DFT results

1. body-centered cubic W(110)/MgO(100) junction, lattice match 2: r2SCAN+rVV10 (remark: this method failed a lab check: work of separation) work of interfacial separation 0.868 J/m^2
2. LiGa(110)/MgSe$_{2}$(100) junction: r2SCAN+rVV10 (remark: this method failed a lab check: work of separation) work of interfacial separation 1.77 J/m^2